Calculated properties

| Formula | System | Method | Remark | Initial-state O 1s binding energy relative to the average for oxygen in the defect-free film [eV] | Initial-state chemical shift of the O 1s XPS binding energy from the same atom's defect-free value [eV] |
|---|---|---|---|---|---|
| Ga-Zn-O in the amorphous phase (Ga:Zn at. ratio 1:5) | O atom (bonded to 1 Ga and 2 Zn; 3.24 Å from the defect) at an O vacancy (charge 0; the missing O was bonded to 4 Zn; nearest metals Zn at 1.6 Å, Zn at 1.7 Å, Zn at 1.7 Å, Zn at 1.9 Å and Zn at 3.7 Å) | r²SCAN | not checked against measurements; a learned potential made the glass; with the core hole its sign may differ | -0.13 | 0.05 |
| a-Ga2O3 | O atom (bonded to 4 Ga; 2.65 Å from the defect) at interstitial H (charge -1; as H on metal; nearest metals Ga at 1.6 Å, Ga at 2.0 Å, Ga at 2.7 Å, Ga at 2.8 Å and Ga at 3.2 Å) | r²SCAN | not checked against measurements; a learned potential made the glass; usually not the lowest form at this charge; without the cell's charged background, about 0.2 eV higher per unit of positive charge; with the core hole its sign may differ | 0.19 | 0.13 |